Calculated properties

crystal & symmetry & case & theory & remark & result & experiment \\
\hline
EuRhSi$_{3}$ & I4mm & (100) surface, 6.2 Å slab & r²SCAN & - & magnetization M 1.38 μB per atom & - \\
Cu3V2O8 & P21/c & - & HSE & not the ground state; doubtful & theoretical max. energy gap near E$_{F}$ 2.668 eV & Cu3V2O8 (phase not stated): band gap 2.0 eV (n-type, approximate) \\
ordered Cd$_{1.5}$Hg$_{2.5}$BeSTe$_{4}$ & Pm & - & PET-OMAD-S (machine-learned potential) & - & volume 30.0 Å3/atom & - \\
Cu2ZnGeTe4 & I-42m & - & PET-MAD-S 1.6 (machine-learned potential) & - & volume 27.3 Å3/atom & - \\